DFT results

According to SevenNet-0 (machine-learned potential), NiCu2 (#71) has an average volume per atom of 11 Å³ per atom.
At the r2SCAN level, the (10-10) surface of NiFe (R-3m) (5.7 Å film) shows a magnetization M of 1.9 μB/atom.
According to PBE, CaMgRb2F6 (#225) has a bulk elastic modulus of 55 GPa.
At the LAK level, a two-dimensional structure of TiSnS4 shows an electron affinity of 6.3 eV.
According to rev-vdW-DF2, the (11-20) surface of ScAuGe (#186) (4.3 Å thick) (remark: doubtful: the cells may differ in a second way, such as a distortion that only some of them made, so their differences needn't come from the stated change) has a workfunction of 4.5 eV.
At the vdW-DF-C09 level, silicon at the antimony position (SiSb) (site 3 of 3) in BiSb3Te6 (#8) (site fraction 1/9) (remark: doubtful) shows a net spin magnetisation per cell of 0.001 Bohr magnetons and a maximum local spin moment of 0.000 Bohr magnetons.
At the PBEsol level, the (11-20) surface of Ga4AlP2As3 (R3m) (7.9 Å film) shows an E_surf of 0.8 J/m^2.
At the r2SCAN level, Hf5NbC6 (C2/m) shows an electronic DOS in a window of about ±0.4 eV centered on the Fermi energy of 0.164 states/eV per atom.